Crystal	Symmetry	Case	Functional	Remark	Result	expt.
cubic diamond (C)	-	-	r²SCAN	-	lattice constant a 3.560 Å; theoretical density 3.536 g cm⁻³; ⟨dNN⟩ 1.542 Å; mean nearest-neighbour (NN) distance of carbon for a coordination number of 4 1.542 Å	a = 3.567 Å (diamond, 298 K, recovered after high-pressure laser heating, powder XRD), density = 3.51 g/cm³ (diamond, 298 K, type I)
ordered Ba0.5Ca0.5As(11-20) surface	P-6m2	7.1 Å thick film	HSE06	doubtful: the cells may differ in a second way, such as a distortion that only some of them made, so their differences needn't come from the stated change	work function φ 2.87 eV	-
TiRuNiAl	F-43m	-	optB86b-vdW	-	DOS within ~0.4 eV of EF 0.697 states/eV per atom	-
ScInN2	P3m1	Ca substituting for Sc (site 2 of 2), 1 in 8	N12-SX	-	computed widest DOS gap near the Fermi level EF 1.857 eV; computed energy of the lowest unoccupied state relative to the highest occupied state 0.000 eV; M_tot per cell 0.999 μB; highest spin magnetic moment among all atomic sites 0.229 μB	-
CoAg3Ti3Al	C222	-	PBEsol	-	R(589 nm) 57.08 %; real refractive index (589 nm) 3.358; optical constant k at λ = 589 nm 3.507; real refractive index (193 nm) 1.623; optical constant k at λ = 193 nm 2.195	-
HfTa3C2	P63/mmc	neutral O at an interstitial site, 48-atom cell, chemical potentials of the pure elements	r2SCAN+rVV10	-	E_f -5.02 eV	-
NbSn4S6Se4	P3m1	-	r2SCAN+D3(BJ)	-	DOS within ~0.4 eV of EF 0.166 states/eV per atom	-
Mg2NF	I41/amd	(001) surface, 10.0 Å film	HSE06	-	γ_surf 0.91 J m⁻²	-